Computed values

When an O vacancy (charge +1; the missing O was bonded to 2 In and 1 Ga; nearest metals Ga at 1.9 Å, In at 2.1 Å, In at 3.0 Å, Ga at 3.7 Å and Ga at 3.7 Å) in amorphous form of InGaZnO<sub>4</sub> is calculated with LAK on r²SCAN geometries (remark: not checked against measurements; a learned potential made the glass; it may ionize in a larger cell; this form is never the stable one in HSE06), the standard deviation of the whole ESR pattern from In, Ga and H hyperfine splittings is 104.0 mT, the standard deviation of the whole ESR pattern from In, Ga and H hyperfine splittings (without the nucleus that adds most) is 63.8 mT and the participation ratio of the spin (as a share of a cell of about 170 atoms) is 0.043.
When cleavage fracture on (111) planes in tantalum(IV) carbide (space group Fm-3m, no. 225) (stepped fracture surface, in-plane cell vectors of 6.31 and 6.31 Å at 60° to each other) is calculated with r²SCAN+rVV10 on r²SCAN geometries (remark: not checked against measurements), the relaxed work of separation (both faces together, for the lowest structure found in r2SCAN) is 7.14 J/m².
When clean InAs(110) with adsorbed HF (molecular adsorption, coverage 0.64 nm⁻²) is calculated with rev-vdW-DF2//r²SCAN+rVV10 (remark: the same calculation in r2SCAN+rVV10 missed its lab check), the adsorption energy (negative if bound) is -0.47 eV.
When thermal ALD of NiAl on Al/Ni-terminated NiAl(110) from Ni(iPr-dad)2, then Al(CH3)3 (doses: 10 Pa for 2 s then 100 Pa for 10 s, with 5 s purges, iPr-dad: 1,4-diisopropyl-1,4-diazabutadiene) is calculated with a mean-field microkinetic model on r²SCAN+rVV10//rev-vdW-DF2 (worse than guessing on published processes) (remark: this model missed its lab check; the model has no sink for the precursor's carbon, so any that stays limits growth; no growth of NiAl, with solid C favoured; that may be false, as this functional puts deposition too far uphill), the net Al growth per cycle (100 °C) is 0.00 atoms/nm², the net Ni growth per cycle (100 °C) is 0.00 atoms/nm², the net Al growth per cycle (200 °C) is 0.00 atoms/nm² and the net Ni growth per cycle (200 °C) is 0.00 atoms/nm².